| crystal | symmetry | system | method | mean atomic volume [A^3/atom] |
|---|---|---|---|---|
| rhombohedral ScIn₃O₆ | No. 146 | +1% uniaxial strain along [11-20] | DFT-LDA | 12.2 |